Simulation summary

Compound & Symmetry & System & Theory & Electron affinity (EA) [eV] \\
\hline
Ba2TiSe4 & P21/m & (10-1) surface, ending in Ba over Se, from the bulk band edges & r2SCAN+rVV10 & 2.35 \\
Gd2Si2O7 (010) surface & No. 14 & terminated by O (out of GdO) over a half-occupied layer of O, a half-occupied layer of O, Si, O, Gd (out of GdO) and GdSiO, from the bulk band edges & r²SCAN & 3.37 \\